Computed values

## Ca₅Zn₄Ge (P4/mmm)
PET-OMat-S (machine-learned potential) results
lowest q = 0 optical phonon frequency ν_opt (minus sign if imaginary): 48.88 cm-1

## YNb₂O₆ (C2/m)
SevenNet-0 (machine-learned potential) results
lowest q = 0 optical phonon frequency ν_opt (minus sign if imaginary): 58.39 cm-1

## CoCu (P4/nmm)
MACE-MPA-0 (machine-learned potential) results
lowest q = 0 optical phonon frequency ν_opt (minus sign if imaginary): 123.6 cm-1

## TiIr₂RhAl₄ (R-3m)
PBEsol results
remark: not the ground state
lowest q = 0 optical phonon frequency ν_opt (minus sign if imaginary): 81.87 cm-1